First-principles data

[PBE] PbSe, two-dimensional (2D) nanosheet, in-plane strain: +2.4%, biaxial: calculated band gap E_g = 1.36 eV